Simulation summary

1. YFe2Ga2C (P4/mmm): optB88-vdW mean density of states in a window of roughly ±0.2 eV centred on EF 0.643 states/eV per atom
2. rhombohedral Hf₂Mn₃Ir intermetallic (R-3m, rhombohedral), -2% biaxial strain in the (11-20) plane: DFT-HSE06 (remark: not the ground state) mean density of states in a window of roughly ±0.2 eV centred on EF 0.366 states/eV per atom, spin polarization P close to the Fermi level 4.31 %, maximum local spin moment 3.712 Bohr magnetons, strain-induced change in total energy 12.84 meV per atom, average in-plane stress (tensile positive) -6.365 GPa
3. NiAs-type AlP (P6₃/mmc, hexagonal), at 2 GPa: OFR2 mean density of states in a window of roughly ±0.2 eV centred on EF 0.149 states/eV per atom
4. monoclinic potassium silver bismuth chloride KAgBiCl₆ (C2, monoclinic): WC (remark: doubtful: the average over energy may be far from the value at the Fermi level itself, and can even change the other way) mean density of states in a window of roughly ±0.2 eV centred on EF 0.603 states/eV per atom